Formula & Theory & Remark & Hole barrier [eV] \\
\hline
Al/amorphous SiO2 interface & r²SCAN with HSE06 band edges & a learned potential made the glass; doubtful & 5.33 \\